DFT results

Formula	Symmetry	Functional	Result
Zr5Ge3O	P63/mcm	r²SCAN	average Bader volume of Zr 14.8 Å^3; average Bader volume of Ge 23.4 Å^3; average Bader volume of O 11.4 Å^3
La3Rh9Sn3Si2	P-62m	r²SCAN	average Bader volume of La 19.1 Å^3; average Bader volume of Rh 18.8 Å^3; average Bader volume of Sn 18.1 Å^3; average Bader volume of Si 11.2 Å^3
La3AsO3	R-3	r²SCAN shifted to the HSE06 gap	no(589 nm) 2.46; c-axis refractive index at 589 nm 2.72
Heusler PrAu2In	-	r²SCAN	bulk modulus K 90 GPa